Calculated properties

Formula  Symmetry  System  Method  Remark  Result
TiRu3O8  #12  -  DFT-LDA  -  calculated VBM–CBM gap 0.00 eV
Ni2AsSb  #187  -  MACE-MPA-0 (machine-learned potential)  -  average volume per atom 16.2 Å3/atom
Sr2NbTiO6  P4/mmm  +4.5% biaxial strain in the (001) plane, other dimensions held  PET-OMAD-S (machine-learned potential)  -  ΔE vs. the undeformed cell 60.43 meV/atom; average in-plane normal stress (+ tensile, − compressive) 15.51 GPa
Si5Ge4Sn  R3m  +1.6% biaxial strain in the (0001) plane  DFT (PBE)  -  average volume per atom 23.7 Å3/atom
YLuSi2O7  C2  +1% uniaxial strain along [001]  DFT (PBEsol)  -  reciprocal of the direction-averaged inverse hole effective mass 2.671 m0; ΔE vs. the undeformed cell 0.456 meV/atom; uniaxial stress (tension positive) 1.308 GPa
Ti4In2CN  #164  [11-20] axis strained uniaxially by +1.5%  DFT (PBEsol)  -  lattice parameter along the a axis 3.098 Å; unit-cell parameter c 13.84 Å; calculated density 6.399 g/cc; nearest-neighbor distance averaged over all atoms 2.307 Å; distance from indium to the closest atom in its first coordination shell 2.974 Å; longest In–neighbour distance in the first coordination sphere 3.140 Å
Cs2SnGeBr6  #123  sheared by +2.25% between the [100] and [001] axes  DFT (PBEsol)  -  ΔE vs. the undeformed cell 0.356 meV/atom; shearing stress 0.143 GPa
KNaSbNbO6  #216  -  GW (G0W0 from PBE)  -  calculated minimum direct band gap 3.837 eV
phenacite-type Ge3N4  -  -1.2% (0001) biaxial strain  DFT (PBEsol)  -  average volume per atom 12.3 Å3/atom
SiSn  R3m  -1% biaxial strain in the (0001) plane  SCAN  -  calculated minimum direct band gap 0.829 eV
VTa2NbC4  Pmm2  -0.75% uniaxial strain along [100]  r2SCAN+rVV10  doubtful: the average over energy may be far from the value at the Fermi level itself, and can even change the other way  density of electronic states g(E) within roughly 0.2 eV on either side of the Fermi level 0.396 states/eV per atom
CdZnS2  #115  -  SevenNet-0 (machine-learned potential)  -  relative energy vs. the Pm polymorph -9.63 meV/atom
In3AlO6  #146  -2.4% (0001) biaxial strain  DFT (PBEsol)  -  strain along the (0001) plane normal 2.307 %
Ge3Si3N8  #5  +3% (001) biaxial strain  MACE-MPA-0 (machine-learned potential)  -  ΔE vs. the undeformed cell 24.96 meV/atom; average in-plane normal stress (+ tensile, − compressive) 11.78 GPa
Co2AgPd2Si5  #99  -  r2SCAN meta-GGA  -  average volume per atom 13.2 Å3/atom
Pb2GeSiO8  #143  constrained to the Sn2GeSiO8 lattice  HSE06@PBE  -  calculated minimum direct band gap 3.066 eV
Sn4S7Se  #160  -  PET-MAD-S 1.6 (machine-learned potential)  -  c44 25.16 GPa; Poisson's ratio (Voigt–Reuss–Hill average) 0.249; longitudinal wave speed c_L in a polycrystal 4.296 km/s; transverse elastic wave velocity in the polycrystal 2.485 km/s; elastic Debye temperature θ_D 284.6 K
MgZnO2  #166  [0001] axis strained uniaxially by -2%  DFT-LDA  -  ΔE vs. the undeformed cell 3.442 meV/atom; uniaxial stress (tension positive) -5.915 GPa
HfZrS4  #119  -  PET-OMat-S (machine-learned potential)  -  c44 23.22 GPa
Co5Pd3Si2Ge2  Pmm2  at 4.5 GPa  DFT (PBE)  -  magnetic moment per atom 0.14 μB/atom
VTa2NbS8  #47  -3% (001) biaxial strain  RPBE  -  magnetic moment per atom 0.08 μB/atom
Pb3O2S  #164  -  DFT (PBEsol)  -  density of electronic states g(E) within roughly 0.2 eV on either side of the Fermi level 0.028 states/eV per atom
Ta2VMn  #10  +1% (001) biaxial strain  MACE-MPA-0 (machine-learned potential)  -  average volume per atom 15.5 Å3/atom
LuAlN2  #123  -  rSCAN  -  calculated VBM–CBM gap 0.95 eV